{"formula": "CH3CH2OH* dissociation to CH2CH2OH* + H* on O/Mo(110) with 10.7 O atoms/nm²", "case": "1.12 nm² cell", "xc": "optB88-vdW//rev-vdW-DF2", "remark": "the same calculation in rev-vdW-DF2 missed its lab check on clean surfaces' barriers; the layer rearranges into a lower form than its reference; the layer has a lower arrangement that the search missed; the layer rearranges into a higher form than its reference, and a lower one may exist", "E_a,rev (from separately adsorbed products) [eV]": 1.00}
{"formula": "the reaction SiF4* → SiF3* + F* on Si-terminated Mo3Si(110) precovered with 14.8 Si per nm²", "case": "1.35 nm² cell", "xc": "RPBE//rev-vdW-DF2", "remark": "the surface itself rearranges; the layer rearranges into a higher form than its reference, and a lower one may exist; an adsorbed state may be short-lived; the layer has a lower arrangement that the search missed", "E_a,rev (from separately adsorbed products) [eV]": 1.83}
{"formula": "step SiH3Cl* → SiH3* + Cl* on Cl-precovered CoSi(100) (Co/Si termination, 8.5 Cl nm⁻²)", "case": "1.17 nm² cell", "xc": "r2SCAN+rVV10//rev-vdW-DF2", "remark": "the same calculation in rev-vdW-DF2 missed its lab check on clean surfaces' barriers; the surface itself rearranges; the layer rearranges into a higher form than its reference, and a lower one may exist; the saddle has no imaginary mode on a rigid slab; the slab's lower magnetic state isn't used", "E_a,rev (from separately adsorbed products) [eV]": 2.10}
{"formula": "CH3CH2OH* → CH3CHOH* + H* on Ru(0001) precovered with 2.0 CH2CHCHCH2/nm²", "case": "1.02 nm² cell", "xc": "RPBE//rev-vdW-DF2", "E_a,rev (from separately adsorbed products) [eV]": 0.77}